Computed values

V₄Rh (space group I4/m, no. 87) | DFT-PBEsol | bulk modulus 226 GPa